Simulation summary

tetragonal Pt$_9$Fe$_2$V (P4/mmm, no. 123) / r2SCAN meta-GGA / Fermi-level DOS including spin-orbit effects 0.71 per eV per atom / cohesive energy E$_c$ including the spin-orbit interaction 5.38 eV atom⁻¹
rhombohedral Pt$_2$Y$_3$ (R-3, no. 148) / r2SCAN meta-GGA / density of states at the Fermi level 1.13 per eV per atom
tetragonal IrFeMn$_6$ (P4/mmm, no. 123) / r2SCAN meta-GGA / unscreened intraband plasma energy 3.14 eV / energy of the lowest plasmon mode 12.97 eV / percentage of solar radiation absorbed by an opaque slab 42 % / fraction of daylight transmitted by a 10-nm-thick film 16 % / average interband ε₂ between 800 and 2500 nm 31
ZrNiPtIn (F-43m) / r2SCAN meta-GGA / formation enthalpy -0.68 eV atom⁻¹
tetragonal AlZnPd$_2$ (P4/mmm, no. 123) / r2SCAN meta-GGA / V$_{zz}$ at the Pd nucleus 0.43 ×10²¹ V/m² / EFG asymmetry parameter η at the Pd site 0.00 / Pd quadrupolar coupling magnitude 6.90 MHz / highest nuclear quadrupole resonance frequency of palladium 2.07 MHz / V$_{zz}$ at the Zn nucleus -0.53 ×10²¹ V/m² / EFG asymmetry parameter η at the Zn site 0.00
tetragonal CuPtLaGe$_2$ (P4/nmm, no. 129) / r2SCAN meta-GGA / shear modulus G 50.2 GPa / modulus of elasticity in tension 132 GPa / transverse contraction ratio 0.31 / crystallographic density D$_x$ 9.52 g/cc / bulk modulus B 117 GPa / universal elastic anisotropy (A$_U$) 0.30
cubic GaZrRu$_2$ (Fm-3m, no. 225) / r2SCAN meta-GGA / Ga 4p orbital occupancy per atom 2.1 / Ga 4p-band center vs. E$_F$ (occupied states) -3.08 eV
monoclinic Ta$_6$MgC$_3$S$_6$ (C2/m, no. 12) / r2SCAN meta-GGA / dip position in the reflection spectrum 660 nm / reflectance at the dip minimum 25 %
hexagonal Au$_2$La (P6/mmm, no. 191) / r2SCAN meta-GGA / interband ε$_2$ at 3 eV 4.0 / interband ε$_2$ at 5 eV 6.7
monoclinic UIn$_2$Te$_3$ (C2/m, no. 12) / r²SCAN+rVV10 / volume 34.0 Å³ per atom
tetragonal AgCu$_4$Pd$_5$ (P4/mmm, no. 123) / r2SCAN meta-GGA / volume 13.8 Å³ per atom
Cu2GeTe2Se (Cmc21) / r²SCAN+rVV10 / plasma frequency 0.35 eV / square root of the mean-square Fermi velocity 1.66 ×10⁵ m/s / bulk resistivity × electron mean free path 744 ×10⁻¹⁶ Ω m² / minimum unscreened plasma frequency 0.32 eV / Drude plasma energy (maximum over directions) 0.37 eV / resistivity–mean free path product along the best axis 627 ×10⁻¹⁶ Ω m²